Calculated properties

NbRbK₂O₄ [No. 82]; MVS (remark: doubtful); direction-averaged hole mass mh (harmonic mean): 4.461 mₑ